| formula | symmetry | system | functional | remark | result |
|---|---|---|---|---|---|
| MnCoPdNi | Pmm2 | - | revPBE | - | electronic DOS in a window of about ±0.2 eV centered on the Fermi energy 0.700 states/eV per atom; average band velocity magnitude at E_F 3.132 10⁵ m/s; spin polarization around the Fermi energy -51.76 %; largest local spin magnetic moment μ_spin 3.504 μB |
| TaNbAsP | Imm2 | (0 1 0)-oriented surface, t_film = 5.1 Å | rev-vdW-DF2 | - | electronic DOS in a window of about ±0.2 eV centered on the Fermi energy 0.976 states/eV per atom |
| W3Mo2 | C2/m | (100) surface, 19.5 Å film | DFT (PBE) | - | electronic DOS in a window of about ±0.2 eV centered on the Fermi energy 0.687 states/eV per atom |
| AuLiGa | F-43m | (1 1 0)-oriented surface, t_film = 14.9 Å | r2SCAN meta-GGA | - | electronic DOS in a window of about ±0.2 eV centered on the Fermi energy 0.436 states/eV per atom |
| CoAl | R-3m | (10-10)-oriented surface, t_film = 4.6 Å | DFT (PBE) | - | electronic DOS in a window of about ±0.2 eV centered on the Fermi energy 0.729 states/eV per atom; spin polarization around the Fermi energy -23.13 %; largest local spin magnetic moment μ_spin 1.419 μB |
| NaCl-type InTe | - | (0 0 1)-oriented surface, t_film = 15.7 Å | DFT-LDA | - | electronic DOS in a window of about ±0.2 eV centered on the Fermi energy 0.491 states/eV per atom |
| AlB2-type TaB2 | P6/mmm | - | DFT (PBEsol) | - | electronic DOS in a window of about ±0.2 eV centered on the Fermi energy 0.322 states/eV per atom; average band velocity magnitude at E_F 8.924 10⁵ m/s |
| δ-WN | - | (11-20)-oriented surface, t_film = 5.7 Å | DFT (PBE) | doubtful | electronic DOS in a window of about ±0.2 eV centered on the Fermi energy 0.350 states/eV per atom |
| MoPI | P63mc | sheet, 3 layers | LDA (VWN) | - | electronic DOS in a window of about ±0.2 eV centered on the Fermi energy 0.398 states/eV per atom |
| LiFeAs | P4/nmm | (1 0 0)-oriented surface, t_film = 7.6 Å | DFT (PBE) | doubtful | electronic DOS in a window of about ±0.2 eV centered on the Fermi energy 0.678 states/eV per atom |
| NiCu | - | slab cut parallel to the (101) plane, approximately 8 Å thick, {111} in cubic notation, with ruthenium replacing the outermost copper | RPBE | - | electronic DOS in a window of about ±0.2 eV centered on the Fermi energy 1.476 states/eV per atom |
| CaF2-type NiSi2 | - | (1 1 0)-oriented surface, t_film = 13.5 Å | r2SCAN meta-GGA | - | electronic DOS in a window of about ±0.2 eV centered on the Fermi energy 0.264 states/eV per atom |
| ZrCuSiAs | P4/nmm | (100) surface, 3.6 Å film | r2SCAN meta-GGA | - | electronic DOS in a window of about ±0.2 eV centered on the Fermi energy 0.403 states/eV per atom |
| α-Zr | - | (11-20)-oriented surface, t_film = 8.1 Å | r2SCAN meta-GGA | - | electronic DOS in a window of about ±0.2 eV centered on the Fermi energy 0.835 states/eV per atom |
| L12 LuGa3 | - | (1 1 1)-oriented surface, t_film = 4.8 Å | WC | doubtful | electronic DOS in a window of about ±0.2 eV centered on the Fermi energy 0.596 states/eV per atom |
| Ni3Al4 | C2/m | (001) surface, 13.5 Å film | DFT (PBEsol) | - | electronic DOS in a window of about ±0.2 eV centered on the Fermi energy 0.535 states/eV per atom |
| Al | - | slab cut parallel to the (10-10) plane, film thickness ~7 Å | DFT (PBE) | - | electronic DOS in a window of about ±0.2 eV centered on the Fermi energy 0.444 states/eV per atom |
| C54 TiGe2 | - | (1 0 0)-oriented surface, t_film = 3.8 Å | RPBE | - | electronic DOS in a window of about ±0.2 eV centered on the Fermi energy 0.659 states/eV per atom |
| Ru2PtNi | P4mm | - | DFT (PBE) | - | electronic DOS in a window of about ±0.2 eV centered on the Fermi energy 1.254 states/eV per atom; average band velocity magnitude at E_F 3.673 10⁵ m/s |
| cubic ScB12 | - | (0 0 1)-oriented surface, t_film = 11.1 Å | r2SCAN+rVV10 | - | electronic DOS in a window of about ±0.2 eV centered on the Fermi energy 0.146 states/eV per atom |
| TaSi3C4 | P3m1 | - | DFT (PBEsol) | - | electronic DOS in a window of about ±0.2 eV centered on the Fermi energy 0.298 states/eV per atom; G_H 116.9 GPa; Hill-averaged Young's modulus 297.1 GPa; second-order elastic constant C11 432.9 GPa; second-order elastic constant C12 117.0 GPa; second-order elastic constant C13 88.72 GPa |
| TiTaRu2 | P4/mmm | - | LDA (VWN) | - | electronic DOS in a window of about ±0.2 eV centered on the Fermi energy 0.842 states/eV per atom; average band velocity magnitude at E_F 2.947 10⁵ m/s |
| TiTa2 | P-3m1 | (0001) surface, 5.7 Å film | DFT (PBEsol) | - | electronic DOS in a window of about ±0.2 eV centered on the Fermi energy 1.369 states/eV per atom |
| LaO | Fm-3m | (1 1 0)-oriented surface, t_film = 10.8 Å | PBE+D3 | - | electronic DOS in a window of about ±0.2 eV centered on the Fermi energy 0.530 states/eV per atom |
| melonite (NiTe2) | - | (10-10)-oriented surface, t_film = 6.7 Å | DFT (PBE) | doubtful | electronic DOS in a window of about ±0.2 eV centered on the Fermi energy 0.519 states/eV per atom |
| AuAg | R-3m | (10-11) surface, 7.5 Å film | DFT (PBE) | - | electronic DOS in a window of about ±0.2 eV centered on the Fermi energy 0.308 states/eV per atom |
| hexagonal close-packed Ni | - | (0001)-oriented surface, t_film = 15.9 Å | WC | - | electronic DOS in a window of about ±0.2 eV centered on the Fermi energy 1.910 states/eV per atom; spin polarization around the Fermi energy -82.22 %; largest local spin magnetic moment μ_spin 0.700 μB |
| Ni2GeSi | P21/m | - | DFT (PBEsol) | - | electronic DOS in a window of about ±0.2 eV centered on the Fermi energy 0.264 states/eV per atom |
| E-phase TiNiSi | - | (1 0 0)-oriented surface, t_film = 12.3 Å | DFT (PBE) | - | electronic DOS in a window of about ±0.2 eV centered on the Fermi energy 0.600 states/eV per atom |
| Ni3AuIn2 | I4mm | (1 0 0)-oriented surface, t_film = 3.9 Å | r2SCAN meta-GGA | - | electronic DOS in a window of about ±0.2 eV centered on the Fermi energy 0.917 states/eV per atom |
| NiFe | P-6m2 | (11-20)-oriented surface, t_film = 6.2 Å | r2SCAN meta-GGA | - | electronic DOS in a window of about ±0.2 eV centered on the Fermi energy 0.666 states/eV per atom; largest local spin magnetic moment μ_spin 3.170 μB |
| TiN | - | (0 0 1)-oriented surface, t_film = 4.2 Å | PW91 | - | electronic DOS in a window of about ±0.2 eV centered on the Fermi energy 0.570 states/eV per atom |